Simulation summary

Compound; Theory; Remark; Adatom binding energy relative to the free atom (negative = bound) [eV]
a single Pt adatom on bare InP(110); r2SCAN+rVV10; "this method missed its lab check on metal adatoms; the adatom is metastable, as it's lower once it enters or rearranges the surface"; -5.062
single Ru adatom on the Cu(111) surface whose outermost layer is one-quarter Zr; PBEsol; "the same calculation in r2SCAN+rVV10 missed its lab check on metal adatoms; the adatom is metastable, as it's lower once it enters or rearranges the surface; the added element's arrangement is assumed"; -6.050
a single Ni adatom on Ru(0001), with a full layer of H in fcc hollows; r2SCAN+rVV10; this method missed its lab check on metal adatoms; -3.277
single Cu adatom on the Ta(110) surface whose outermost layer is one-quarter Zn; RPBE; "the same calculation in r2SCAN+rVV10 missed its lab check on metal adatoms; the added element's arrangement is assumed"; -3.096
a single In adatom on graphene; r2SCAN+rVV10; this method missed its lab check on metal adatoms; -0.863
isolated Co adatom on Co(0001) with 0.25 ML of Bi substituted into the surface layer; RPBE; "the same calculation in r2SCAN+rVV10 missed its lab check on metal adatoms; the adatom is metastable, as it's lower once it enters or rearranges the surface; the added element's arrangement is assumed"; -2.954
one Cu atom coadsorbed with 0.25 monolayer of O on Ir(111); r2SCAN+rVV10; "this method missed its lab check on metal adatoms; the added element's arrangement is assumed"; -3.266
single Cu adatom on the W(110) surface whose outermost layer is one-quarter Zr; PBEsol; "the same calculation in r2SCAN+rVV10 missed its lab check on metal adatoms; the added element's arrangement is assumed"; -3.967
single N adatom on the adsorbate-free Ti-terminated TiN(111) face; RPBE; "not checked against measurements; the slab's magnetism may be an artefact"; -7.311
a single Cl adatom on Ti(0001); r2SCAN+rVV10; not checked against measurements; -5.209
single Au adatom on 1L-MoS2; r2SCAN+rVV10; this method missed its lab check on metal adatoms; -1.042
individual Cu adatom on the bare Ta-terminated (0001) face of θ-phase TaN; RPBE; the same calculation in r2SCAN+rVV10 missed its lab check on metal adatoms; -3.299
isolated Rh adatom on Rh(111) with 0.25 ML of Cr substituted into the surface layer; RPBE; "the same calculation in r2SCAN+rVV10 missed its lab check on metal adatoms; the program warned about an electronic state; the added element's arrangement is assumed"; -4.110
isolated Ru adatom on the bare GaAs(110) surface; HSE06+D3(BJ)//r2SCAN+rVV10; "the same calculation in r2SCAN+rVV10 missed its lab check on metal adatoms; it lies within the top layers, so is no ordinary adatom; functionals disagree on its spin"; -3.910
lone Cu adatom on Cl/Si(111) with every first-layer Si atom bearing one Cl; rev-vdW-DF2; the same calculation in r2SCAN+rVV10 missed its lab check on metal adatoms; -1.701
a single N adatom on Ag(111); PBEsol; not checked against measurements; -2.560
a single H adatom on Mo(110); RPBE; not checked against measurements; -2.871
isolated Rh adatom on the bare InAs(110) surface; HSE06+D3(BJ)//r2SCAN+rVV10; "the same calculation in r2SCAN+rVV10 missed its lab check on metal adatoms; the adatom is metastable, as it's lower once it enters or rearranges the surface; it lies within the top layers, so is no ordinary adatom"; -3.755
single Ru atom adsorbed on a two-monolayer pseudomorphic Ru film on Pt(111); r2SCAN+rVV10; "this method missed its lab check on metal adatoms; the added element's arrangement is assumed"; -5.324
isolated F adatom on the clean (001) surface of tetragonal β-Mo2N-type W2N; rev-vdW-DF2; "not checked against measurements; the surface is metastable, as it has a lower form"; -5.650
single W adatom on 1L-MoTe2; r2SCAN+rVV10; "this method missed its lab check on metal adatoms; the adatom is metastable, as it's lower once it enters or rearranges the surface"; -1.641